{"formula": "AuAl₂ (purple gold)", "sg": "Fm-3m, cubic", "case": "vacancy-mediated migration of In, on Al's site, paired with a vacancy of Al", "xc": "PBEsol on r2SCAN geometries", "remark": "not checked against measurements", "solute–vacancy binding enthalpy at 0 K (positive when the pair is bound) [eV]": 0.17}
{"formula": "SiH3 adsorbed on Co/Si-terminated CoSi(100) precovered with 1.3 iPr-amd per nm²", "case": "1.56 nm² cell, iPr-amd: N,N'-diisopropylacetamidinate", "xc": "rev-vdW-DF2", "remark": "this method missed its lab check on clean surfaces; the clean surface's cell may differ in width", "change in E_ads with respect to the pristine surface (positive = less strongly bound) [eV]": -0.15}
{"formula": "aqueous Si(OH)2F-GeH3", "case": "before any attack on the bond shown by the dash", "xc": "B3LYP-D4/C-PCM", "Si–Ge_LG distance (LG: leaving group) [Å]": 2.380}
{"formula": "HCHO* → CH₂* + O* on Ir(111) with 1.9 hfac ligands per nm² preadsorbed", "case": "1.61 nm² cell, hfac: hexafluoroacetylacetonate", "xc": "r2SCAN+rVV10//rev-vdW-DF2", "remark": "the same calculation in rev-vdW-DF2 missed its lab check on clean surfaces' barriers; the clean surface's cell may differ in width", "TS energy shift, covered minus clean surface, gas-referenced [eV]": 0.20}
{"formula": "zinc-blende InP", "sg": "F-43m", "case": "P on In's site, charge 0, C3v symmetry, local vibrational mode: the 3rd highest of 6, mostly of atoms other than the defect's P, in a phonon gap", "xc": "RPBE at r2SCAN's lattice", "remark": "its lab check passed, but had no case like this", "vibrational wavenumber in the harmonic approximation using a cell with 64 sites and a single k point [1/cm]": 274}
{"formula": "Ti4 cluster adsorbed on clean GaN(10-10)", "case": "lowest form found, unreacted with the surface", "xc": "HSE06+D3(BJ)//r2SCAN+rVV10", "remark": "the same calculation in r2SCAN+rVV10 missed its lab check; the intact adatom is only metastable; rests on an intact structure that is metastable against reacting with the surface; the flat form isn't level", "energy released per atom when isolated adatoms aggregate into the cluster (positive if exothermic) [eV]": 0.06}
{"formula": "TaN", "sg": "Fm-3m", "case": "free-standing 0.66 nm thick (100) film, 3 atomic layers, 300 K, current along [011]", "xc": "PBEsol + non-self-consistent spin-orbit coupling on rescaled r2SCAN geometries", "remark": "not checked against measurements", "width-normalised Sharvin conductance G_Sh/W [G₀/nm]": 12.8, "ballistic conductance per unit cross-sectional area [×10¹⁵ S/m²]": 1.51, "specific ballistic conductance (G/A) divided by its bulk value": 0.957, "conductivity normalised by its bulk value at the same constant τ": 0.631}
{"formula": "amorphous indium gallium oxide with an atomic In:Ga ratio of 3:1", "case": "In atom (bonded to 6 O at 2.11 to 2.28 Å), defect-free, quenched sample 5", "xc": "r2SCAN with semicore states", "remark": "such values missed their lab check, which had only other elements; a learned potential made the glass; the sign means little, as η is near 1", "¹¹⁵In quadrupole coupling C_Q (eQV_zz/h) [MHz]": -192}